At the r2SCAN-L level, HfCrPd6 [P4/mmm] shows a density of states within about 0.2 eV of the Fermi level of 0.873 states/eV per atom, a spin polarisation near the Fermi level of 45.37 % and a largest spin moment on one atom of 3.422 μB.

At the DFT-LDA level, V4Mo3Fe [P4/mmm] shows a density of states within about 0.2 eV of the Fermi level of 0.701 states/eV per atom, a spin polarisation near the Fermi level of 12.48 % and a largest spin moment on one atom of 1.129 μB.

According to HSE03, Ir8AgAu [#10] has a density of states within about 0.2 eV of the Fermi level of 0.786 states/eV per atom.

At the r2SCAN meta-GGA level, Hf5Ti2N3 [#166] shows a density of states within about 0.2 eV of the Fermi level of 0.596 states/eV per atom.

According to OFR2, WPd2Ni2 [#12] has a density of states within about 0.2 eV of the Fermi level of 0.809 states/eV per atom.

According to DFT (PBEsol), Co4Al3Si [#146] has a density of states within about 0.2 eV of the Fermi level of 0.832 states/eV per atom, a shear modulus (Hill average) of 95.36 GPa, a Young's modulus (Hill average) of 245.5 GPa, an elastic constant C11 of 315.8 GPa, an elastic constant C12 of 127.3 GPa and an elastic constant C13 of 126.5 GPa.

According to HSE06 hybrid DFT, CoNiAs [#189] has a density of states within about 0.2 eV of the Fermi level of 0.272 states/eV per atom.

According to rev-vdW-DF2, WTiS2Se2 [#187] (+2.4% biaxial strain in the (0001) plane, other dimensions held) (remark: doubtful: the average over energy may be far from the value at the Fermi level itself, and can even change the other way) has a density of states within about 0.2 eV of the Fermi level of 0.525 states/eV per atom.